Calculated properties

LiSnTeSe [R3m] by PBE → density of states within about 0.4 eV of the Fermi energy 0.347 states/eV per atom